DFT results

We ran hybrid DFT (HSE06) on Ca1 K2 Se2 (space group #164) (+1.6% biaxial strain parallel to (10-10)) and found that its computed electronic band gap is 2.85 eV.
We ran hybrid DFT (HSE06) on BaCu4P2 (space group R-3m) (-2% biaxial strain in the (0001) plane) and found that its computed electronic band gap is 0.00 eV.
When Fe1 In1 Rh2 (space group #221) is calculated with DFT (LDA), the computed electronic band gap is 0.00 eV.
We ran hybrid DFT (HSE06) on ordered Sn0.0625Ge0.75Si0.1875 (space group #6) and found that its computed electronic band gap is 0.63 eV.
We ran hybrid DFT (HSE06) on Cd1 Cu8 (space group #139) and found that its computed electronic band gap is 0.00 eV.
We ran DFT-PBEsol on MgCu2-type YbPt2 (remark: 4f levels left out) and found that its computed electronic band gap is 0.00 eV.
When Co2 Ru5 (space group #12) (120-degree spiral spin configuration) is calculated with AM05, the computed electronic band gap is 0.00 eV.
We ran DFT (r2SCAN) on C6H7BrO3 (space group #1) and found that its computed electronic band gap is 5.01 eV.
When AgNaIn2Se4 (space group I-42m) is calculated with hybrid DFT (HSE06), the computed electronic band gap is 1.39 eV.
We ran RS-DDH on La1 O3 Y1 (space group #187) (+1.6% equibiaxial strain in (0001), other strain components zero) and found that its computed electronic band gap is 4.11 eV.
We ran PBEsol+D3(BJ) on C8H10N2O6 (space group #1) and found that its computed electronic band gap is 2.63 eV.
We ran hybrid DFT (HSE06) on ordered MgS0.125Se0.875 (space group #156) and found that its computed electronic band gap is 3.72 eV.
When Rb2NbCl6 (space group Fm-3m) (on the lattice of Rb2NbBr6) is calculated with BEEF-vdW, the computed electronic band gap is 0.00 eV.
We ran DFT-PBEsol on Au1 Ge1 In1 S2 Se2 (space group #5) (-1.6% [100] uniaxial strain) and found that its computed electronic band gap is 0.57 eV.
We ran hybrid DFT (HSE06) on ordered RbAlSe1.5S0.5 (space group #1) (under 2 GPa pressure) and found that its computed electronic band gap is 4.00 eV.
We ran evGW0@r2SCAN on Cs1 N2 Sb1 (space group #227) (under 1 GPa pressure) and found that its computed electronic band gap is 1.87 eV.
When oxammite (C2H10N2O5) (+0.8% biaxial strain parallel to (100)) is calculated with HSE06+D3, the computed electronic band gap is 5.14 eV.
We ran TASK on Hg3CdS4 (space group P-43m) (on the lattice of Pb3CdS4) and found that its computed electronic band gap is 0.34 eV.
We ran optB86b-vdW on C1 Ge3 Si2 (space group #8) (+2% biaxial strain parallel to (001)) and found that its computed electronic band gap is 0.00 eV.
We ran DFT (r2SCAN) on Ta5W4 (space group P-3m1) and found that its computed electronic band gap is 0.00 eV.
We ran HSE06+D3 on C5H10N2O7P2 (space group #2) and found that its computed electronic band gap is 6.24 eV.
We ran hybrid DFT (HSE06) on Ba2 Bi1 Sb1 Zn1 (space group #36) and found that its computed electronic band gap is 0.55 eV.
When C2H2N4O12 (space group #14) (+2.4% biaxial strain parallel to (010)) is calculated with DD-RSH-CAM, the computed electronic band gap is 9.56 eV.
When Au4 Pd1 (space group #71) is calculated with hybrid DFT (HSE06), the computed electronic band gap is 0.00 eV.